Simulation summary

* Ag3In (space group Pmm2): r²SCAN (remark: doubtful) Fermi-surface average of v_F 10.45 10⁵ m/s
* Na2MoO4 (space group Fd-3m): HSE06@PBE calculated direct band gap 6.332 eV [observed: optical gap 4.57 eV (absorption edge from [F(R)hv]^2 plot, UV-Vis diffuse reflectance)]
* VSe (space group P6_3/mmc): r²SCAN (remark: not the ground state) total magnetic moment per atom 1.5 μ_B/atom
* Zn2SeTe (space group P-4m2), -3.6% biaxial strain in the (001) plane, other dimensions held: GGA-PBEsol elastic strain energy 30.64 meV per atom, average in-plane stress (tensile positive) -5.369 GPa
* KAgCl2 (space group P4/mmm): GGA-PBEsol density 3.691 g/cm^3, mean NN distance 2.892 Å, mean nearest-neighbour (NN) distance of silver for a coordination number of 6 2.904 Å, mean nearest-neighbour (NN) distance of potassium for a coordination number of 6 2.904 Å
* BeWO4 (space group F-43m): PET-OMat-S+D3(BJ) (machine-learned potential) Voigt–Reuss–Hill shear modulus 28.80 GPa, modulus of elasticity (Hill average) 77.52 GPa, ν (Hill average) 0.346, isotropic aggregate V_P 5.940 km/s, polycrystalline shear wave velocity 2.883 km/s, θ_D from elastic constants 352.3 K
* Ni3Si (space group Pm-3m): revPBE (remark: doubtful) DOS within ~0.2 eV of E_F 0.464 states/eV per atom
* Zr2Ga (space group I4/mcm), in the Zr2Ni lattice: r²SCAN (ρλ)_c 9.466 10⁻¹⁶ Ω m²
* GaAlBAs3 (space group P3m1), ε_biax = +3% in the (11-20) plane, all other strains zero: PET-OMat-S (machine-learned potential) elastic strain energy 20.35 meV per atom, average in-plane stress (tensile positive) 4.966 GPa
* GaAlBP3 (space group P3m1): PET-OMat-S (machine-learned potential) mean atomic volume 18 Å3/atom
* Sc2GaN3 (space group P-3m1): GGA-PBEsol bulk elastic modulus 217 GPa
* cubic GaAs, +2.25% [110]/[001] shear strain: HSEsol calculated direct band gap 1.090 eV [observed: unstrained GaAs (F-43m): band gap 1.42 eV (300 K, bulk)]
* rhombohedral Al4C3: PET-OMAD-S (machine-learned potential) E_f -0.1 eV atom⁻¹ [observed: formation enthalpy -51.6 kcal/mol (298 K)]
* NaTaN2 (space group R-3m): GGA-PBE CBM effective mass 0.62 m_0
* cubic BN, under 4 GPa: GFN1-xTB (tight binding) CBM effective mass 0.93 m_0
* KO3Cl phase II (space group R3m): PBE+D3(BJ) E_f -0.8 eV atom⁻¹ [observed: KO3Cl (monoclinic, P21/m): formation enthalpy -93.5 kcal/mol, or -0.8109 eV/atom (298 K)]